Calculated properties

formula & symmetry & case & functional & result \\
\hline
Sr2Au3Ga2 & Cmcm & - & r²SCAN & reflectivity at 450 nm 51 %; reflectivity at 550 nm 52 %; reflectivity at 633 nm 56 %; reflectivity at 650 nm 57 % \\
Ca₅In & P4/mmm & - & r²SCAN & volume-normalised absorption cross-section of a small spherical particle in water over 400–700 nm 60 μm²/μm³; volume-normalised absorption cross-section of a small spherical particle in water over 700–1350 nm 5.0 μm²/μm³ \\
NaPbInCl₆ & P3̄1c & - & r2SCAN+rVV10 & electron mass m* in the basal (ab) plane 0.94 m0; electron effective mass along c 0.81 m0 \\
MgFeSnO₄ & Imma & 119Sn Mössbauer parameters & r²SCAN & Sn Mössbauer isomer shift with respect to CaSnO₃ or SnO₂ 0.31 mm/s; quadrupole splitting ΔEQ of Sn 0.78 mm/s; EFG tensor eigenvalue Vzz for Sn -8.62 ×10²¹ V/m²; Sn-site field-gradient asymmetry parameter 0.77 \\
SrHgPaCl₆ & P3̄1c & - & r2SCAN+rVV10 & formation energy per atom -2.12 eV/atom \\
Y₅PS₄ & I4/m & - & r²SCAN & average QTAIM atomic volume of Y 15.2 Å^3; average QTAIM atomic volume of P 29.8 Å^3; average QTAIM atomic volume of S 27.2 Å^3 \\
V₃TeCl₇ & P3m1 & - & r2SCAN+U+rVV10 shifted to the HSE06 gap & long-wavelength refractive index 2.18; ion-clamped dielectric constant 4.76; RI at 589 nm 2.59; zero-frequency electronic birefringence Δn(0) 0.107; birefringence at 589 nm 0.472; E_onset (direct absorption, α = 1/μm) 2.24 eV \\
KLaPuCl₆ & P3̄1c & - & r2SCAN+U & formation energy per atom -2.46 eV/atom \\